DFT results

monoclinic HfO$_{2}$ (P2$_{1}$/c), Os-for-Hf substitution (OsHf), charge +2, spin 1, about C1 symmetry, nucleus: O with 1 Os at 2.02 Å and 3 Hf at 2.23 to 2.35 Å, 2.02 Å from the atom with the most spin by PBEsol on HSE06 geometries => isotropic hyperfine parameter a for ¹⁷O -2.57 MHz, ¹⁷O dipolar hyperfine coupling T (A∥ = a$_{iso}$ + 2T) -4.69 MHz, ¹⁷O C$_{Q}$ -5.01 MHz, Voronoi spin population of the atom 0.103 electrons
corundum (Al$_{2}$O$_{3}$), Ga-Ga pair (GaAl–GaAl), charge +1, spin 1/2, about C1 symmetry, nucleus: O with 4 Al at 1.89 to 2.08 Å, 2.42 Å from the atom with the most spin by HSE06 => isotropic hyperfine parameter a for ¹⁷O -30.9 MHz, ¹⁷O dipolar hyperfine coupling T (A∥ = a$_{iso}$ + 2T) -40.9 MHz, ¹⁷O C$_{Q}$ -2.53 MHz, quadrupole asymmetry parameter 0.50, Voronoi spin population of the atom 0.241 electrons, s-orbital spin population in the atom's PAW sphere 0.006 electrons
m-ZrO$_{2}$, Ir-for-Zr substitution (IrZr), charge +3, spin 2, about C1 symmetry, nucleus: O with 3 Zr at 2.17 to 2.24 Å, 2.92 Å from the atom with the most spin by DD-PBE0 on HSE06 geometries => isotropic hyperfine parameter a for ¹⁷O -10.6 MHz, ¹⁷O dipolar hyperfine coupling T (A∥ = a$_{iso}$ + 2T) -29.9 MHz, ¹⁷O C$_{Q}$ -12.8 MHz, Voronoi spin population of the atom 0.780 electrons
ZrHfO$_{4}$ (Pc), vacancy-Y pair (VO–YZr), polar orthorhombic phase, Hf and Zr in alternate (001) planes, charge +2, spin 1/2, on the O site with 1 Hf and 2 Zr at a mean 2.11 Å, about C1 symmetry, nucleus: O with 2 Hf at 2.03 to 2.19 Å and 1 Zr at 2.15 Å, 4.97 Å from the atom with the most spin by r2SCAN on HSE06 geometries (remark: in a test radical the isotropic part was over 25% off the all-electron value) => isotropic hyperfine parameter a for ¹⁷O -5.82 MHz, ¹⁷O dipolar hyperfine coupling T (A∥ = a$_{iso}$ + 2T) -5.59 MHz
monoclinic Ga$_{2}$O$_{3}$, Li-F pair (LiGa–FO), charge +2, spin 3/2, on the Ga site with 4 O at a mean 1.84 Å and the O site with 4 Ga at a mean 2.01 Å, about Cs symmetry, nucleus: O with 3 Ga at 1.86 to 1.97 Å, 4.91 Å from the atom with the most spin, mean of 2 alike by DD-PBE0 on HSE06 geometries (remark: the ground state is unsure) => isotropic hyperfine parameter a for ¹⁷O -12.7 MHz, ¹⁷O dipolar hyperfine coupling T (A∥ = a$_{iso}$ + 2T) -7.71 MHz, ¹⁷O C$_{Q}$ 3.46 MHz, Voronoi spin population of the atom 0.130 electrons